Computed values

Mg3CdTi4N8 [P1] was studied in DFT (r2SCAN) (remark: doubtful: the cell and its end members may not have kept one structure), where its ΔE_mix vs. Pna21 CdTiN2 and Pna21 MgTiN2 equals 35.02 meV/atom.